Calculated properties

TASK on r2SCAN+rVV10 geometries predicts that a ferroelectric o-phase (Pca21) ZrO2 (111) layer between two grounded Ru (0001) contacts (6 cation planes thick, hcp Ru strained to fit the film, abrupt single-domain model, polarization counted from cubic fluorite, with 1/2 O added for each outermost cation at its top interface, polarized toward the top interface) (remark: the same calculation in HSE06 missed its lab check) has an n-type SBH (polarization away from the interface) of 2.03 eV, an electron barrier height for polarization directed toward the interface of 2.62 eV, a hole barrier height for polarization directed away from the interface of 3.08 eV and a Φp (P pointing toward the interface) of 2.49 eV.
PBEsol on r2SCAN+rVV10 geometries gives a shorted capacitor of polar (Pca21) ZrO2 (001) between Mo(110) electrodes (8 cation planes thick, bcc Mo strained to fit the film, abrupt single-domain model, polarization counted from cubic fluorite, with 1/2 F added for each outermost cation at its top interface, polarized toward the top interface) (remark: the same calculation in HSE06 missed its lab check) an n-type SBH (polarization away from the interface) of 1.18 eV, an electron barrier height for polarization directed toward the interface of 1.31 eV, a hole barrier height for polarization directed away from the interface of 2.66 eV and a Φp (P pointing toward the interface) of 2.52 eV.
PBEsol on r2SCAN+rVV10 geometries gives a shorted capacitor of tetragonal (P4mm) PbTiO3 (001) on SrO-ended SrRuO3(001) and under SrO-ended SrMoO3(001) (17 cation planes thick, ending in TiO2, cubic perovskite SrRuO3 and cubic perovskite SrMoO3 strained to fit the film, abrupt single-domain model, polarized away from the top interface) (remark: the same calculation in HSE06 missed its lab check; carriers spilled into the film in r2SCAN+rVV10, so barriers and fields reflect a pinned band edge, not the interface) an n-type SBH (polarization away from the interface) of 0.63 eV, an electron barrier height for polarization directed toward the interface of -0.37 eV, a hole barrier height for polarization directed away from the interface of 1.01 eV and a Φp (P pointing toward the interface) of 2.01 eV.
r2SCAN+rVV10 gives the TiN/o-ZrO2/TiN stack in short circuit ((001)-oriented Pca2_1 film, Ti-terminated (111) electrodes) (8 cation planes thick, rock-salt TiN strained to fit the film, abrupt single-domain model, polarization counted from cubic fluorite, with 1/2 O removed and 1/2 N added for each outermost cation at its top interface, polarized away from the top interface) (remark: the same calculation in HSE06 missed its lab check; a band edge is near the Fermi level in r2SCAN+rVV10, so carriers may spill into the film; electrons in the film probably pin an interface's barrier) an n-type SBH (polarization away from the interface) of 0.96 eV, an electron barrier height for polarization directed toward the interface of 0.24 eV, a hole barrier height for polarization directed away from the interface of 3.47 eV and a Φp (P pointing toward the interface) of 4.19 eV.
LDA on r2SCAN+rVV10 geometries predicts that the short-circuited TiN(111)/wz-Al0.67Sc0.33N(0001)/TiN(111) heterostructure with each electrode terminated by its Ti plane (8 cation planes thick, ordered alloy with zigzag chains of the rarer cation, rock-salt TiN strained to fit the film, single domain, with 1/3 F added for each outermost cation at its top interface, polarized toward the top interface) (remark: the same calculation in HSE06 missed its lab check; the electrode is strained by up to 5.6%) has an n-type SBH (polarization away from the interface) of 0.39 eV, an electron barrier height for polarization directed toward the interface of 0.96 eV, a hole barrier height for polarization directed away from the interface of 2.38 eV and a Φp (P pointing toward the interface) of 1.82 eV.
TASK on r2SCAN+rVV10 geometries predicts that a RuAl(110)/Pca2_1-Hf0.5Zr0.5O2(001)/RuAl(110) heterostructure under short-circuit boundary conditions (8 cation planes thick, ordered alloy, CsCl-type RuAl strained to fit the film, abrupt single-domain model, polarization counted from cubic fluorite, with 1/2 F added for each outermost cation at its top interface, polarized away from the top interface) (remark: the same calculation in HSE06 missed its lab check) has an n-type SBH (polarization away from the interface) of 1.80 eV, an electron barrier height for polarization directed toward the interface of 2.07 eV, a hole barrier height for polarization directed away from the interface of 3.55 eV and a Φp (P pointing toward the interface) of 3.28 eV.
PBEsol on r2SCAN+rVV10 geometries predicts that the RuO2/o-Hf0.5Zr0.5O2/RuO2 stack in short circuit ((001)-oriented Pca2_1 film, O-terminated (100) electrodes) (8 cation planes thick, ordered alloy, rutile RuO2 strained to fit the film, abrupt single-domain model, polarization counted from cubic fluorite, with 1/2 O removed and 1/2 N added for each outermost cation at its top interface, polarized toward the top interface) (remark: the same calculation in HSE06 missed its lab check; an electrode reconstructed; the film became distorted at an interface) has an n-type SBH (polarization away from the interface) of 3.31 eV, an electron barrier height for polarization directed toward the interface of 1.63 eV, a hole barrier height for polarization directed away from the interface of 0.72 eV and a Φp (P pointing toward the interface) of 2.40 eV.
PBEsol on r2SCAN+rVV10 geometries gives a KNbO3(001) thin-film capacitor (polar tetragonal P4mm phase) with Ni-terminated NiAl(001) electrodes at zero bias (short circuit) (16 cation planes thick, ending in NbO2 below and KO above, CsCl-type NiAl strained to fit the film, abrupt single-domain model, polarized toward the top interface) (remark: the same calculation in HSE06 missed its lab check; sensitive to the k-mesh; carriers spilled into the film in r2SCAN+rVV10, so barriers and fields reflect a pinned band edge, not the interface) an n-type SBH (polarization away from the interface) of -0.14 eV, an electron barrier height for polarization directed toward the interface of -0.25 eV, a hole barrier height for polarization directed away from the interface of 1.69 eV and a Φp (P pointing toward the interface) of 1.80 eV.
HSE06 band edges on the r2SCAN+rVV10 line-up gives ferroelectric orthorhombic (Pca2_1) Hf0.5Zr0.5O2(001) sandwiched between short-circuited Si-terminated CoSi2(001) electrodes (8 cation planes thick, ordered alloy, fluorite-type CoSi2 strained to fit the film, abrupt single-domain model, polarization counted from cubic fluorite, with 1/2 O added for each outermost cation at its top interface, polarized away from the top interface) (remark: this method missed its lab check; the electrode is strained by up to 5.1%) an n-type SBH (polarization away from the interface) of 2.99 eV, an electron barrier height for polarization directed toward the interface of 2.12 eV, a hole barrier height for polarization directed away from the interface of 2.75 eV and a Φp (P pointing toward the interface) of 3.62 eV.
spin-polarized r2SCAN+rVV10 on geometries relaxed without spin gives a shorted capacitor of polar (Pca21) Hf0.5Zr0.5O2 (001) between Ti-ended TiN(111) electrodes (8 cation planes thick, ordered alloy, rock-salt TiN strained to fit the film, abrupt single-domain model, polarization counted from cubic fluorite, with Mo in place of the metal of the electrode's first plane at its top interface, polarized away from the top interface) (remark: the same calculation in HSE06 missed its lab check; the film became distorted at an interface) an n-type SBH (polarization away from the interface) of 1.36 eV, an electron barrier height for polarization directed toward the interface of 0.39 eV, a hole barrier height for polarization directed away from the interface of 3.21 eV and a Φp (P pointing toward the interface) of 4.18 eV.
RPBE on r2SCAN+rVV10 geometries gives a shorted capacitor of polar (Pca21) Hf0.5Zr0.5O2 (111) between Pt(111) electrodes (6 cation planes thick, ordered alloy, fcc Pt strained to fit the film, abrupt single-domain model, polarization counted from cubic fluorite, with 1/2 O added and 1/2 H added for each outermost cation at its top interface, polarized away from the top interface) (remark: the same calculation in HSE06 missed its lab check; an electrode reconstructed) an n-type SBH (polarization away from the interface) of 2.65 eV, an electron barrier height for polarization directed toward the interface of 2.14 eV, a hole barrier height for polarization directed away from the interface of 1.48 eV and a Φp (P pointing toward the interface) of 1.99 eV.
PBEsol with a finer k-mesh on r2SCAN+rVV10 geometries predicts that a shorted capacitor of tetragonal (P4mm) BaTiO3 (001) between Al(001) electrodes (16 cation planes thick, ending in TiO2 below and BaO above, fcc Al strained to fit the film, started as one domain, polarized toward the top interface, polarity named as it started) (remark: the same calculation in HSE06 missed its lab check; the film split into two opposed domains, so its polarization and field are only means; an electrode reconstructed; carriers spilled into the film in r2SCAN+rVV10, so barriers and fields reflect a pinned band edge, not the interface; rough, as the potential in the film isn't linear) has an n-type SBH (polarization away from the interface) of -0.19 eV, an electron barrier height for polarization directed toward the interface of -0.59 eV, a hole barrier height for polarization directed away from the interface of 1.94 eV and a Φp (P pointing toward the interface) of 2.34 eV.
LDA on r2SCAN+rVV10 geometries gives a shorted capacitor of tetragonal (P4mm) PbZr0.5Ti0.5O3 (001) between Cr(001) electrodes (17 cation planes thick, ending in (Zr,Ti)O2, ordered alloy, bcc Cr strained to fit the film, abrupt single-domain model) (remark: the same calculation in HSE06 missed its lab check; carriers spilled into the film in r2SCAN+rVV10, so barriers and fields reflect a pinned band edge, not the interface) an n-type SBH (polarization away from the interface) of 0.44 eV, an electron barrier height for polarization directed toward the interface of -0.11 eV, a hole barrier height for polarization directed away from the interface of 1.91 eV and a Φp (P pointing toward the interface) of 2.46 eV.
HSE06 band edges on the r2SCAN+rVV10 line-up gives a shorted capacitor of wurtzite Ga0.67Sc0.33N (0001) between Ta(110) electrodes (8 cation planes thick, ordered alloy with zigzag chains of the rarer cation, bcc Ta strained to fit the film, single domain) (remark: this method missed its lab check; the electrode is strained by up to 6.4%; an interface reacted; rough, as the potential in the film isn't linear) an n-type SBH (polarization away from the interface) of 1.58 eV, an electron barrier height for polarization directed toward the interface of 1.47 eV, a hole barrier height for polarization directed away from the interface of 2.68 eV and a Φp (P pointing toward the interface) of 2.79 eV.
PBEsol on r2SCAN+rVV10 geometries predicts that the Pd(001)/BaTiO3(001)/SrRuO3(001) capacitor, listed top to bottom, with SrO-ended SrRuO3 and tetragonal P4mm BaTiO3, in short circuit (17 cation planes thick, ending in TiO2, cubic perovskite SrRuO3 and fcc Pd strained to fit the film, abrupt single-domain model, polarized away from the top interface) (remark: the same calculation in HSE06 missed its lab check; sensitive to spin; a band edge is near the Fermi level in r2SCAN+rVV10, so carriers may spill into the film) has an n-type SBH (polarization away from the interface) of 0.38 eV, an electron barrier height for polarization directed toward the interface of -0.01 eV, a hole barrier height for polarization directed away from the interface of 1.44 eV and a Φp (P pointing toward the interface) of 1.82 eV.
PBEsol with a finer k-mesh on r2SCAN+rVV10 geometries gives a wurtzite Al0.67Sc0.33N(0001) capacitor with short-circuited Pt(111) electrodes (8 cation planes thick, ordered alloy with zigzag chains of the rarer cation, fcc Pt strained to fit the film, abrupt single-domain model, with 1 N removed and 1 O added for each outermost cation at its top interface, polarized away from the top interface) (remark: the same calculation in HSE06 missed its lab check) an n-type SBH (polarization away from the interface) of 1.50 eV, an electron barrier height for polarization directed toward the interface of 1.85 eV, a hole barrier height for polarization directed away from the interface of 1.39 eV and a Φp (P pointing toward the interface) of 1.05 eV.
RPBE on r2SCAN+rVV10 geometries gives a shorted capacitor of polar (Pca21) Hf0.5Zr0.5O2 (001) between Mo(110) electrodes (8 cation planes thick, ordered alloy, bcc Mo strained to fit the film, abrupt single-domain model, polarization counted from cubic fluorite, with Zr in place of all the outermost cations at its top interface, polarized toward the top interface) (remark: the same calculation in HSE06 missed its lab check) an n-type SBH (polarization away from the interface) of 1.47 eV, an electron barrier height for polarization directed toward the interface of 1.99 eV, a hole barrier height for polarization directed away from the interface of 2.70 eV and a Φp (P pointing toward the interface) of 2.18 eV.
PBEsol on r2SCAN+rVV10 geometries predicts that a tetragonal P4mm PbZr0.5Ti0.5O3(001) slab between two TiN(001) contacts held at the same potential (17 cation planes thick, ending in PbO, ordered alloy, rock-salt TiN strained to fit the film, abrupt single-domain model) (remark: the same calculation in HSE06 missed its lab check; the electrode is strained by up to 5.5%; sensitive to spin; a band edge is near the Fermi level in r2SCAN+rVV10, so carriers may spill into the film; electrons in the film probably pin an interface's barrier) has an n-type SBH (polarization away from the interface) of 0.02 eV, an electron barrier height for polarization directed toward the interface of 0.46 eV, a hole barrier height for polarization directed away from the interface of 2.36 eV and a Φp (P pointing toward the interface) of 1.93 eV.
r2SCAN+rVV10 gives the short-circuited TaC(111)/wz-ZnO(0001)/TaC(111) heterostructure with each electrode terminated by its Ta plane (8 cation planes thick, rock-salt TaC strained to fit the film, single domain) (remark: the same calculation in HSE06 missed its lab check; an interface reacted; sensitive to the k-mesh; carriers spilled into the film in r2SCAN+rVV10, so barriers and fields reflect a pinned band edge, not the interface) an n-type SBH (polarization away from the interface) of -1.05 eV, an electron barrier height for polarization directed toward the interface of 0.02 eV, a hole barrier height for polarization directed away from the interface of 2.23 eV and a Φp (P pointing toward the interface) of 1.17 eV.
HSE06 band edges on the r2SCAN+rVV10 line-up gives a shorted capacitor of polar (Pca21) Hf0.5Zr0.5O2 (001) between W(110) electrodes (8 cation planes thick, ordered alloy, bcc W strained to fit the film, single domain, polarization counted from cubic fluorite, with Ge in place of all the outermost cations at its top interface, polarized toward the top interface) (remark: this method missed its lab check; an interface reacted) an n-type SBH (polarization away from the interface) of 1.89 eV, an electron barrier height for polarization directed toward the interface of 1.77 eV, a hole barrier height for polarization directed away from the interface of 3.86 eV and a Φp (P pointing toward the interface) of 3.99 eV.
PBEsol on r2SCAN+rVV10 geometries predicts that the short-circuited TiC(111)/wz-Ga0.67Sc0.33N(0001)/TiC(111) heterostructure with each electrode terminated by its Ti plane (8 cation planes thick, ordered alloy with zigzag chains of the rarer cation, rock-salt TiC strained to fit the film, single domain) (remark: the same calculation in HSE06 missed its lab check; the electrode is strained by up to 6.3%; an interface reacted; rough, as the potential in the film isn't linear) has an n-type SBH (polarization away from the interface) of 0.97 eV, an electron barrier height for polarization directed toward the interface of 0.53 eV, a hole barrier height for polarization directed away from the interface of 2.03 eV and a Φp (P pointing toward the interface) of 2.48 eV.
PBEsol with a finer k-mesh on r2SCAN+rVV10 geometries predicts that a WSi2(110)/Pca2_1-ZrO2(001)/WSi2(110) heterostructure under short-circuit boundary conditions (8 cation planes thick, tetragonal WSi2 strained to fit the film, abrupt single-domain model, polarization counted from cubic fluorite) (remark: the same calculation in HSE06 missed its lab check; the electrode is strained by up to 7.2%) has an n-type SBH (polarization away from the interface) of 1.01 eV, an electron barrier height for polarization directed toward the interface of 1.97 eV and a Φp (P pointing toward the interface) of 1.89 eV.
spin-polarized r2SCAN+rVV10 on geometries relaxed without spin gives a shorted capacitor of tetragonal (P42/nmc) ZrO2 (100) between O-ended IrO2(100) electrodes (8 cation planes thick, clamped to the polar phase's lattice, pseudocubic indices, fourfold axis in the plane along the polar phase's long axis, rutile IrO2 strained to fit the film, single domain) (remark: the same calculation in HSE06 missed its lab check) a mean of the top- and bottom-electrode barrier heights for electrons of 2.46 eV and a hole injection barrier averaged over the top and bottom electrodes of 2.08 eV.
TASK on r2SCAN+rVV10 geometries predicts that a shorted capacitor of polar (Pca21) Hf0.5Zr0.5O2 (001) on Ti-ended TiN(111) and under Nb-ended NbN(111) (8 cation planes thick, ordered alloy, rock-salt TiN and rock-salt NbN strained to fit the film, abrupt single-domain model, polarization counted from cubic fluorite, polarized toward the top interface) (remark: the same calculation in HSE06 missed its lab check; an electrode reconstructed; electrons in the film probably pin an interface's barrier) has an n-type SBH (polarization away from the interface) of 1.07 eV, an electron barrier height for polarization directed toward the interface of 0.37 eV, a hole barrier height for polarization directed away from the interface of 4.25 eV and a Φp (P pointing toward the interface) of 4.95 eV.
PBEsol with a finer k-mesh on r2SCAN+rVV10 geometries gives a shorted capacitor of polar (Pca21) HfO2 (111) between Ru(0001) electrodes (6 cation planes thick, hcp Ru strained to fit the film, abrupt single-domain model, polarization counted from cubic fluorite, with 1/2 O removed and 1/2 N added for each outermost cation at its top interface, polarized toward the top interface) (remark: the same calculation in HSE06 missed its lab check) an n-type SBH (polarization away from the interface) of 1.75 eV, an electron barrier height for polarization directed toward the interface of 1.67 eV, a hole barrier height for polarization directed away from the interface of 2.60 eV and a Φp (P pointing toward the interface) of 2.69 eV.
PBEsol with a finer k-mesh on r2SCAN+rVV10 geometries gives a wurtzite-structured Zn0.67Mg0.33O(0001) thin film with titanium (0001) top and bottom electrodes shorted together (8 cation planes thick, ordered alloy with zigzag chains of the rarer cation, hcp Ti strained to fit the film, single domain) (remark: the same calculation in HSE06 missed its lab check; an electrode reconstructed; an interface reacted; a band edge is near the Fermi level in r2SCAN+rVV10, so carriers may spill into the film) an n-type SBH (polarization away from the interface) of -0.56 eV, an electron barrier height for polarization directed toward the interface of -0.38 eV, a hole barrier height for polarization directed away from the interface of 2.17 eV and a Φp (P pointing toward the interface) of 2.00 eV.
PBEsol with a finer k-mesh on r2SCAN+rVV10 geometries predicts that the TaN/o-Hf0.5Zr0.5O2/TaN stack in short circuit ((001)-oriented Pca2_1 film, Ta-terminated (111) electrodes) (8 cation planes thick, ordered alloy, rock-salt TaN strained to fit the film, abrupt single-domain model, polarization counted from cubic fluorite, with 1/2 H added for each outermost cation at its top interface, polarized away from the top interface) (remark: the same calculation in HSE06 missed its lab check) has an n-type SBH (polarization away from the interface) of 0.75 eV, an electron barrier height for polarization directed toward the interface of 1.60 eV, a hole barrier height for polarization directed away from the interface of 3.31 eV and a Φp (P pointing toward the interface) of 2.47 eV.
LDA on r2SCAN+rVV10 geometries gives ferroelectric orthorhombic (Pca2_1) Hf0.5Zr0.5O2(001) sandwiched between short-circuited Si-terminated MoSi2(001) electrodes (8 cation planes thick, ordered alloy, tetragonal MoSi2 strained to fit the film, abrupt single-domain model, polarization counted from cubic fluorite) (remark: the same calculation in HSE06 missed its lab check) an electron barrier height for polarization directed toward the interface of 2.04 eV.
TASK on r2SCAN+rVV10 geometries predicts that a wurtzite Al0.86Sc0.14N(0001) capacitor with short-circuited Ta(111) electrodes (8 cation planes thick, ordered alloy with zigzag chains of the rarer cation, bcc Ta strained to fit the film, abrupt single-domain model) (remark: the same calculation in HSE06 missed its lab check; an electrode reconstructed) has an n-type SBH (polarization away from the interface) of 1.97 eV, an electron barrier height for polarization directed toward the interface of 1.95 eV, a hole barrier height for polarization directed away from the interface of 2.44 eV and a Φp (P pointing toward the interface) of 2.46 eV.
r2SCAN+rVV10 predicts that a shorted capacitor of polar (Pca21) Hf0.5Zr0.5O2 (111) between Ir(111) electrodes (6 cation planes thick, ordered alloy, fcc Ir strained to fit the film, abrupt single-domain model, polarization counted from cubic fluorite, with 1/2 O added and 1/2 H added for each outermost cation at its top interface, polarized toward the top interface) (remark: the same calculation in HSE06 missed its lab check) has an n-type SBH (polarization away from the interface) of 2.24 eV, an electron barrier height for polarization directed toward the interface of 2.93 eV, a hole barrier height for polarization directed away from the interface of 2.35 eV and a Φp (P pointing toward the interface) of 1.66 eV.
PBEsol with a finer k-mesh on r2SCAN+rVV10 geometries gives a shorted capacitor of polar (Pca21) HfO2 (001) between Ti-ended TiN(111) electrodes (8 cation planes thick, rock-salt TiN strained to fit the film, abrupt single-domain model, polarization counted from cubic fluorite, with 1 O removed for each outermost cation at its top interface, polarized away from the top interface) (remark: the same calculation in HSE06 missed its lab check) an n-type SBH (polarization away from the interface) of 1.13 eV, an electron barrier height for polarization directed toward the interface of 1.12 eV, a hole barrier height for polarization directed away from the interface of 3.26 eV and a Φp (P pointing toward the interface) of 3.26 eV.
LDA on r2SCAN+rVV10 geometries gives a ferroelectric o-phase (Pca21) Hf0.5Zr0.5O2 (111) layer between two grounded Ru (0001) contacts (6 cation planes thick, ordered alloy, hcp Ru strained to fit the film, abrupt single-domain model, polarization counted from cubic fluorite, with Nb in place of the metal of the electrode's first plane at its top interface, polarized away from the top interface) (remark: the same calculation in HSE06 missed its lab check) an n-type SBH (polarization away from the interface) of 0.74 eV, an electron barrier height for polarization directed toward the interface of 1.67 eV, a hole barrier height for polarization directed away from the interface of 3.24 eV and a Φp (P pointing toward the interface) of 2.31 eV.